First-principles data

Compound	Symmetry	System	Theory	Remark	Result
ferroelectric orthorhombic hafnium(IV) oxide	-	nitrogen diffusing interstitially, path: the lowest for long-range travel along one line, charge -3	DFT (r2SCAN)	depends on the cell's size; a rival form or path lies close; not checked against measurements	activation energy for migration under hydrostatic strain, volume change -1.5% 1.333 eV; activation energy for migration under hydrostatic strain, volume change +1.5% 1.441 eV; migration energy at -1% strain under uniaxial stress along [100] 1.315 eV; migration energy at +1% strain under uniaxial stress along [100] 1.462 eV
4H-carborundum	-	diffusion of the Sn_Si-V_Si complex, path: the lowest for long-range travel within one plane, charge 0	DFT (r2SCAN)	a rival form or path lies close; the supercell may bias an open shell's anisotropy; not checked against measurements	activation energy for migration under hydrostatic strain, volume change -1.5% 5.943 eV; activation energy for migration under hydrostatic strain, volume change +1.5% 5.441 eV; E_m at -2% biaxial (001) in-plane strain 6.414 eV; E_m at +2% biaxial (001) in-plane strain 4.998 eV; diffusion barrier for the most favourable orientation under uniaxial [100] loading, strain -1% 5.846 eV; diffusion barrier for the most favourable orientation under uniaxial [100] loading, strain +1% 5.591 eV
copper (Cu)	Fm-3m, cubic	diffusion of the Ti_Cu-V_Cu complex, path: the lowest for long-range travel	DFT-PBEsol	a rival form or path lies close; this method missed its lab check	activation energy for migration under hydrostatic strain, volume change -1.5% 0.761 eV; activation energy for migration under hydrostatic strain, volume change +1.5% 0.703 eV; migration energy at -2% biaxial strain in the (111) plane for the most favorable orientation 0.783 eV; migration energy at +2% biaxial strain in the (111) plane for the most favorable orientation 0.700 eV; diffusion barrier for the most favourable orientation under uniaxial [100] loading, strain -1% 0.701 eV; diffusion barrier for the most favourable orientation under uniaxial [100] loading, strain +1% 0.688 eV
wurtzite ZnO	P63mc	C migration by the interstitial mechanism, path: the lowest for long-range travel within one plane, charge +4	DFT (r2SCAN)	a rival form or path lies close; not checked against measurements	activation energy for migration under hydrostatic strain, volume change -1.5% 1.550 eV; activation energy for migration under hydrostatic strain, volume change +1.5% 1.620 eV; E_m at -2% biaxial (001) in-plane strain 1.462 eV; E_m at +2% biaxial (001) in-plane strain 1.682 eV; diffusion barrier for the most favourable orientation under uniaxial [100] loading, strain -1% 1.569 eV; diffusion barrier for the most favourable orientation under uniaxial [100] loading, strain +1% 1.592 eV
cubic diamond (carbon)	-	tungsten diffusing interstitially, path: the lowest for long-range travel, charge 0	DFT (r2SCAN)	a rival form or path lies close; this method missed its lab check	activation energy for migration under hydrostatic strain, volume change -1.5% 4.105 eV; activation energy for migration under hydrostatic strain, volume change +1.5% 3.841 eV; migration energy at +2% biaxial strain in the (001) plane for the most favorable orientation 3.609 eV; diffusion barrier for the most favourable orientation under uniaxial [110] loading, strain -1% 3.774 eV; diffusion barrier for the most favourable orientation under uniaxial [110] loading, strain +1% 3.901 eV
c-diindium trioxide	-	manganese diffusing interstitially, path: the lowest for long-range travel, charge +2	DFT (r2SCAN)	the supercell may bias an open shell's anisotropy; not checked against measurements	activation energy for migration under hydrostatic strain, volume change -1.5% 0.808 eV; activation energy for migration under hydrostatic strain, volume change +1.5% 0.629 eV; migration energy at -2% biaxial strain in the (001) plane for the most favorable orientation 0.755 eV; migration energy at +2% biaxial strain in the (001) plane for the most favorable orientation 0.507 eV; diffusion barrier for the most favourable orientation under uniaxial [110] loading, strain -1% 0.687 eV; diffusion barrier for the most favourable orientation under uniaxial [110] loading, strain +1% 0.647 eV
α-gallium mononitride	-	lithium diffusing interstitially, path: the lowest for long-range travel along one line, charge +1	DFT (r2SCAN)	a rival form or path lies close; not checked against measurements	activation energy for migration under hydrostatic strain, volume change -1.5% 1.191 eV; activation energy for migration under hydrostatic strain, volume change +1.5% 1.134 eV; E_m at -2% biaxial (001) in-plane strain 1.351 eV; E_m at +2% biaxial (001) in-plane strain 0.986 eV; migration energy at -1% strain under uniaxial stress along [100] 1.193 eV; migration energy at +1% strain under uniaxial stress along [100] 1.132 eV
monoclinic ZrO2	P21/c	N migration by the interstitial mechanism, path: the lowest for long-range travel within one plane, charge +3	DFT (r2SCAN)	not checked against measurements	activation energy for migration under hydrostatic strain, volume change -1.5% 2.011 eV; activation energy for migration under hydrostatic strain, volume change +1.5% 1.851 eV; E_m at -2% biaxial (001) in-plane strain 1.972 eV; E_m at +2% biaxial (001) in-plane strain 1.690 eV; migration energy at -1% strain under uniaxial stress along [100] 1.942 eV; migration energy at +1% strain under uniaxial stress along [100] 1.900 eV
β-Ga2O3	C2/m	Cu migration by the interstitial mechanism, path: the lowest for long-range travel along one line, charge +2	DFT (r2SCAN)	a rival form or path lies close; the supercell may bias an open shell's anisotropy; not checked against measurements	activation energy for migration under hydrostatic strain, volume change -1.5% 0.186 eV; activation energy for migration under hydrostatic strain, volume change +1.5% 0.221 eV; E_m at +2% biaxial (001) in-plane strain 0.089 eV; migration energy at -1% strain under uniaxial stress along [100] 0.230 eV; migration energy at +1% strain under uniaxial stress along [100] 0.173 eV
C54 titanium disilicide	-	fluorine diffusing interstitially, path: the lowest for long-range travel along one line	DFT-PBEsol	a rival form or path lies close; not checked against measurements	activation energy for migration under hydrostatic strain, volume change -1.5% 0.230 eV; activation energy for migration under hydrostatic strain, volume change +1.5% 0.237 eV; E_m at -2% biaxial (001) in-plane strain 0.177 eV; E_m at +2% biaxial (001) in-plane strain 0.284 eV; migration energy at -1% strain under uniaxial stress along [100] 0.189 eV; migration energy at +1% strain under uniaxial stress along [100] 0.279 eV
Al	Fm-3m	Ta migration by the vacancy mechanism, path: the lowest for long-range travel, on Al's site, paired with a vacancy of Al	DFT-PBEsol	this method missed its lab check	activation energy for migration under hydrostatic strain, volume change -1.5% 2.147 eV; activation energy for migration under hydrostatic strain, volume change +1.5% 2.133 eV; migration energy at -2% biaxial strain in the (111) plane for the most favorable orientation 2.096 eV; migration energy at +2% biaxial strain in the (111) plane for the most favorable orientation 2.095 eV; diffusion barrier for the most favourable orientation under uniaxial [100] loading, strain -1% 2.112 eV; diffusion barrier for the most favourable orientation under uniaxial [100] loading, strain +1% 2.059 eV
alpha-aluminum(III) oxide	R-3c, rhombohedral	diffusion of the F_O-V_O complex, path: the lowest for long-range travel, charge +3	DFT (r2SCAN)	the pair may not be bound; a rival form or path lies close; not checked against measurements	activation energy for migration under hydrostatic strain, volume change -1.5% 1.602 eV; activation energy for migration under hydrostatic strain, volume change +1.5% 1.504 eV; E_m at -2% biaxial (001) in-plane strain 1.708 eV; E_m at +2% biaxial (001) in-plane strain 1.385 eV; diffusion barrier for the most favourable orientation under uniaxial [100] loading, strain -1% 1.562 eV; diffusion barrier for the most favourable orientation under uniaxial [100] loading, strain +1% 1.516 eV
quartz (silicon(IV) oxide)	P3221, trigonal	palladium diffusing interstitially, path: the lowest for long-range travel along one line, charge +1	DFT (r2SCAN)	a rival form or path lies close; the supercell may bias an open shell's anisotropy; not checked against measurements	activation energy for migration under hydrostatic strain, volume change -1.5% 0.360 eV; activation energy for migration under hydrostatic strain, volume change +1.5% 0.321 eV; E_m at -2% biaxial (001) in-plane strain 0.398 eV; E_m at +2% biaxial (001) in-plane strain 0.292 eV; diffusion barrier for the most favourable orientation under uniaxial [100] loading, strain -1% 0.360 eV; diffusion barrier for the most favourable orientation under uniaxial [100] loading, strain +1% 0.320 eV